We ran PET-OMat-S (machine-learned potential) on ZrSnO3 (space group Amm2) (+1% biaxial strain in the (010) plane) and found that its energy relative to the unstrained cell is 1.678 meV/atom and its mean in-plane stress, positive in tension is 1.807 GPa.
We ran DFT-r2SCAN on TaNb4Ru5 (space group P2/m) (+0.8% uniaxial strain along [001]) (remark: doubtful) and found that its energy relative to the unstrained cell is 0.614 meV/atom.
We ran MACE-MPA-0 (machine-learned potential) on L12-ordered PtFe3 (+1% biaxial strain in the (111) plane, other dimensions held) and found that its energy relative to the unstrained cell is 3.124 meV/atom and its mean in-plane stress, positive in tension is 3.752 GPa.
When Ge2Ga2Te5 (space group P-3m1) (+0.5% biaxial strain in the (0001) plane) is calculated with rev-vdW-DF2 (remark: doubtful), the energy relative to the unstrained cell is 0.189 meV/atom.
We ran DFT-PBEsol on NbAs (space group I4_1md) (-0.75% uniaxial strain along [110]) and found that its energy relative to the unstrained cell is 0.867 meV/atom and its uniaxial stress, positive in tension is -2.218 GPa.
When Co2C (space group Pnnm) (+0.8% uniaxial strain along [001]) is calculated with SevenNet-l3i5 (machine-learned potential), the energy relative to the unstrained cell is 0.343 meV/atom and the uniaxial stress, positive in tension is 1.510 GPa.
When SiF4 (space group C2/c) (+2% biaxial strain in the (001) plane, other dimensions held) is calculated with rVV10, the energy relative to the unstrained cell is 0.829 meV/atom and the mean in-plane stress, positive in tension is 0.435 GPa.
We ran DFT-PBEsol on Zr2N2O (space group I4/mmm) (+3% biaxial strain in the (100) plane, other dimensions held) and found that its energy relative to the unstrained cell is 32.71 meV/atom and its mean in-plane stress, positive in tension is 9.615 GPa.
When ilmenite-type ZnGeO3 (space group R-3) (+3% shear strain between [1-100] and [0001]) is calculated with DFT-r2SCAN, the energy relative to the unstrained cell is 0.874 meV/atom and the shear stress is 1.012 GPa.
When Ga2Mg2S5 (space group P-3m1) (-1% biaxial strain in the (0001) plane) is calculated with rev-vdW-DF2, the energy relative to the unstrained cell is 1.956 meV/atom and the mean in-plane stress, positive in tension is -1.455 GPa.
When AgK2Cs3Sb2 (space group R-3m) (-1.2% biaxial strain in the (10-10) plane) is calculated with MACE-MPA-0 (machine-learned potential), the energy relative to the unstrained cell is 1.403 meV/atom and the mean in-plane stress, positive in tension is -0.450 GPa.
We ran DFT-PBEsol on 36H-SiC (space group P3m1) (-2.25% biaxial strain in the (0001) plane) and found that its energy relative to the unstrained cell is 20.47 meV/atom and its mean in-plane stress, positive in tension is -14.69 GPa.
We ran DFT-r2SCAN on PtI2Br (space group C2/c) (+1% biaxial strain in the (001) plane) and found that its energy relative to the unstrained cell is 0.395 meV/atom and its mean in-plane stress, positive in tension is 0.220 GPa.
We ran PET-OMat-S (machine-learned potential) on Cd5S3Se2 (space group Immm) (+1.5% shear strain between [001] and [100]) and found that its energy relative to the unstrained cell is 0.551 meV/atom and its shear stress is 0.523 GPa.
When TiAl2O5 (space group Pnnm) (+3% biaxial strain in the (010) plane, other dimensions held) is calculated with DFT-r2SCAN (remark: doubtful: two programs disagree under PBEsol), the energy relative to the unstrained cell is 21.85 meV/atom.
We ran SevenNet-l3i5+D3(BJ) (machine-learned potential) on In3GaSe3S (space group R3m) (+2.4% shear strain between [11-20] and [0001]) and found that its energy relative to the unstrained cell is 0.354 meV/atom and its shear stress is 0.169 GPa.